First-principles data

Ti3Ru5Al2 (space group P4/mmm); r2SCAN; volume 14 Å³ per atom
stannite Cu2CdSiTe4 (space group #121); r2SCAN; volume 28 Å³ per atom